crystal  symmetry  method  bulk modulus B [GPa]
VCu intermetallic  P4/mmm, tetragonal  DFT (r2SCAN)  180